Simulation summary

r2SCAN run on Sc2Pd2Ge3 [Cmcm] finished: interband contribution to ε_2 at 0.5 eV = 38, interband contribution to ε_2 at 0.75 eV = 26, interband contribution to ε_2 at 1 eV = 24, interband contribution to ε_2 at 1.25 eV = 23, interband contribution to ε_2 at 1.5 eV = 25, interband contribution to ε_2 at 2 eV = 21
r2SCAN+rVV10 run on RhTi2Se6 [C2/m] finished: interband contribution to ε_2 at 3 eV = 11, interband contribution to ε_2 at 5 eV = 6.8
r2SCAN run on La3CoSn7 [Amm2] finished: interband contribution to ε_2 at 0.5 eV = 64, interband contribution to ε_2 at 0.75 eV = 43, interband contribution to ε_2 at 1 eV = 36, interband contribution to ε_2 at 1.25 eV = 33, interband contribution to ε_2 at 1.5 eV = 30, interband contribution to ε_2 at 2 eV = 24
r2SCAN run on CaAgIn6 [Cmmm] finished: interband contribution to ε_2 at 3 eV = 5.4, interband contribution to ε_2 at 5 eV = 2.7
r2SCAN run on Ta4ZnB [P4/mcc] finished: interband contribution to ε_2 at 3 eV = 17, interband contribution to ε_2 at 5 eV = 10
r2SCAN run on Pd5AlGe [P4/mmm] finished: interband contribution to ε_2 at 3 eV = 9.6, interband contribution to ε_2 at 5 eV = 4.9
r2SCAN run on In2GaF8 [C2/m] finished: interband contribution to ε_2 at 0.5 eV = 1.0, interband contribution to ε_2 at 0.75 eV = 11, interband contribution to ε_2 at 1 eV = 3.6, interband contribution to ε_2 at 1.25 eV = 1.1, interband contribution to ε_2 at 1.5 eV = 0.43, interband contribution to ε_2 at 2 eV = 0.07
r2SCAN run on ScZnInGa [Pmmm] finished: interband contribution to ε_2 at 0.5 eV = 19, interband contribution to ε_2 at 0.75 eV = 20, interband contribution to ε_2 at 1 eV = 21, interband contribution to ε_2 at 1.25 eV = 28, interband contribution to ε_2 at 1.5 eV = 43, interband contribution to ε_2 at 2 eV = 36
r2SCAN run on Hf4Zn3Al [Pmm2] finished: interband contribution to ε_2 at 0.5 eV = 52, interband contribution to ε_2 at 0.75 eV = 30, interband contribution to ε_2 at 1 eV = 22, interband contribution to ε_2 at 1.25 eV = 18, interband contribution to ε_2 at 1.5 eV = 15, interband contribution to ε_2 at 2 eV = 12
r2SCAN run on RuRh3Pt4 [C2/m] finished: interband contribution to ε_2 at 0.5 eV = 210, interband contribution to ε_2 at 0.75 eV = 116, interband contribution to ε_2 at 1 eV = 67, interband contribution to ε_2 at 1.25 eV = 49, interband contribution to ε_2 at 1.5 eV = 41, interband contribution to ε_2 at 2 eV = 25
r2SCAN run on SrCu2Al3 [Cmcm] finished: interband contribution to ε_2 at 3 eV = 18, interband contribution to ε_2 at 5 eV = 5.0
r2SCAN run on MoGa5 [R-3c] finished: interband contribution to ε_2 at 0.5 eV = 6.0, interband contribution to ε_2 at 0.75 eV = 30, interband contribution to ε_2 at 1 eV = 46, interband contribution to ε_2 at 1.25 eV = 30, interband contribution to ε_2 at 1.5 eV = 23, interband contribution to ε_2 at 2 eV = 25
r2SCAN run on YScIr2 [Cmmm] finished: interband contribution to ε_2 at 0.5 eV = 104, interband contribution to ε_2 at 0.75 eV = 81, interband contribution to ε_2 at 1 eV = 48, interband contribution to ε_2 at 1.25 eV = 30, interband contribution to ε_2 at 1.5 eV = 19, interband contribution to ε_2 at 2 eV = 9.1
r2SCAN run on Ni6PtSb [P-6m2] finished: interband contribution to ε_2 at 3 eV = 11, interband contribution to ε_2 at 5 eV = 6.5
r2SCAN run on AgGe2SiP4 [Fmm2] finished: interband contribution to ε_2 at 3 eV = 12, interband contribution to ε_2 at 5 eV = 13
r2SCAN run on CaAu2GaAl [P4/nmm] finished: interband contribution to ε_2 at 3 eV = 4.5, interband contribution to ε_2 at 5 eV = 5.4